{"compound": "natisite-type VLi₂SiO₅", "method": "DFT-PBE", "mass density [g/cc]": 3.11, "energy above the convex hull of competing phases [meV per atom]": 18, "E_coh per atom [eV per atom]": 5.68}
{"compound": "monoclinic TiPbNa₂O₄", "space_group": "C2", "system": "treated as non-magnetic", "method": "DFT (r2SCAN)", "V/N [Å³/atom]": 15.3}
{"compound": "orthorhombic KGeCl₃", "space_group": "P2₁2₁2₁", "method": "r2SCAN+rVV10", "mass density [g/cc]": 2.69, "energy above the convex hull of competing phases [meV per atom]": -29, "E_coh per atom [eV per atom]": 3.32}
{"compound": "hexagonal Mn₃Li₃SiAs₂", "space_group": "P6̄2m", "method": "DFT (r2SCAN)", "mass density [g/cc]": 4.28, "E_coh per atom [eV per atom]": 3.12, "density of states at the Fermi level [per eV per atom]": 0.20}
{"compound": "cubic ordered CsHf₀.₅Zr₀.₅Te₃", "space_group": "Fm3̄m", "method": "DFT (r2SCAN)", "magnetic moment [Bohr magnetons per atom]": 0.00}
{"compound": "orthorhombic BeFeMnB", "space_group": "Pmn2₁", "method": "DFT (r2SCAN)", "V/N [Å³/atom]": 8.8}
{"compound": "cubic Cu₃O₄", "space_group": "Pm3̄n", "method": "DFT (r2SCAN)", "formation energy per atom [eV per atom]": -0.51}
{"compound": "ScIn2", "space_group": "Cmmm", "method": "DFT (r2SCAN)", "shear elastic modulus [GPa]": 41, "Young's modulus E [GPa]": 102}